DFT results

Y2O3 (space group R-3c) | GGA-PBE (remark: doubtful) | orientationally averaged effective hole mass (harmonic average) 2.014 m0